Simulation summary

DFT (r2SCAN) gives PtGeS (010) (space group Pca21) (11.8 Å thick film) an average nearest-neighbor distance of 2.323 Å, an extent of the slab's atomic coordinates along the surface normal of 9.405 Å and a shortest interatomic contact of 2.285 Å.
DFT (LDA) gives a neutral barium vacancy (V_Ba) in Bi3Pd2Ba (space group R-3m) (calculated in a cell of 24 atoms) an electronic density of states near the Fermi level (within about 0.4 eV) of 0.484 states/eV per atom.
hybrid DFT (HSE06) gives a hafnium-on-tungsten substitution (Hf_W) (5-fold site) in alpha-W2La2O9 (1 of 4 replaced) (remark: doubtful: two programs disagree under PBEsol) an energy of substitution of 1.40 eV.
MACE-MPA-0 (machine-learned potential) predicts that the (010) surface of Ca2Pt2In (space group C2/c) (8.5 Å film) has a γ_surf of 0.78 J m-2.
DFT (LDA) gives a sulfur-on-selenium substitution (S_Se) (site 1 of 4) in Sn3ZrSe8 (space group P-1) (1 of 16 replaced) a theoretical energy of the lowest unoccupied state relative to the highest occupied state of 0.000 eV.
optB88-vdW predicts that a neutral molybdenum vacancy (V_Mo) (site 2 of 3) in Mo3TaSSe7 (space group P3m1) (36-atom supercell, elemental reference states) (remark: doubtful: it includes the strain energy of another functional's geometry) has a formation energy of 5.00 eV.
PET-MAD-S 1.6 (machine-learned potential) gives ordered In0.5Al0.5Se (010) (space group P-1) (20.2 Å thick film) a γ_surf of 0.16 J m-2.
DFT-PBEsol predicts that a neutral tellurium vacancy (V_Te) (next to 4 Zn) in Zn2MgSe2Te (space group P3m1) (48-atom supercell, elemental reference states) has a formation energy of 2.85 eV.
DFT (r2SCAN) predicts that a magnesium-on-zirconium substitution (Mg_Zr) (site 1 of 4) in Zr5Te6 (space group P-3m1) (1 of 15 replaced) has an energy of substitution of 1.68 eV.
DFT-PBEsol gives a (110)-oriented slab of Zn4ScLa5 (~8 Å thick, outermost Zn replaced by Cd) (remark: doubtful: a label or description may not fit the structure that was computed) a nearest-neighbor distance between a substituted site and the rest of the film of 3.152 Å.
SCAN gives a lead-on-silver substitution (Pb_Ag) in Ag2YbSi2 (space group I4/mmm) (1 of 10 replaced) (remark: doubtful) an electronic density of states near the Fermi level (within about 0.4 eV) of 0.236 states/eV per atom.
LAK gives a 2D sheet of PbAt2 (space group R-3m) (layer number N = 1) an effective mass of electrons of 0.19 m0.
DFT-PBEsol predicts that a selenium-on-gallium substitution (Se_Ga) in ZnGaInO4 (space group R3m) (1 of 4 replaced) has an energy of substitution of 5.31 eV.
r2SCAN+D3(BJ) predicts that a sheet of TaNi2S3 (space group P21/m) (1 layer) has a formation energy per atom of -0.70 eV per atom.
DFT (LDA) predicts that AgIr2Mg6 (11-20) (space group P-3m1) (6.8 Å thick film) has an electronic density of states near the Fermi level (within about 0.2 eV) of 0.459 states/eV per atom.
DFT (LDA) gives a phosphorus-on-selenium substitution (P_Se) in Ti5Se4 (space group I4/m) (1 of 12 replaced) (remark: doubtful: it includes the strain energy of another functional's geometry) an energy of substitution of 0.34 eV.
r2SCAN-L gives a lead-on-thallium substitution (Pb_Tl) (next to 2 At and 4 Br) in Tl4Br3At (space group Cmmm) (1 of 16 replaced) a theoretical largest spacing between adjacent energy levels near the Fermi level of 2.000 eV and a theoretical energy of the lowest unoccupied state relative to the highest occupied state of 0.000 eV.
hybrid DFT (HSE06) predicts that Ca2SF2 (11-20) (space group P-3m1) (9.7 Å thick film) has a theoretical min. direct gap of 3.941 eV.
PET-OMat-S (machine-learned potential) gives Ba6Au3Sb2As (space group Immm) an incompressibility of 31 GPa.
DFT (r2SCAN) predicts that Zn3Ta (10-11) (space group P63/mmc) (9.4 Å thick film) has a γ_surf of 2.27 J m-2.
hybrid DFT (HSE06) gives a boron-on-gallium substitution (B_Ga) in zinc-blende GaN (1 of 16 replaced) (remark: doubtful: it includes the strain energy of another functional's geometry) an energy of substitution of 0.37 eV.
DFT (r2SCAN) gives EuMg2Sb2 (space group P-3m1) an electronic density of states near the Fermi level (within about 0.4 eV) of 1.034 states/eV per atom, a spin polarization near the Fermi level of 98.59 % and a largest local spin magnetic moment μ_spin of 6.924 μ_B.
DFT (r2SCAN) predicts that ZnCaP (001) (space group C2/m) (18.8 Å thick film) has a γ_surf of 0.56 J m-2.
MACE-MPA-0 (machine-learned potential) predicts that RuOsMg2O8 (space group P2) has an incompressibility of 113 GPa.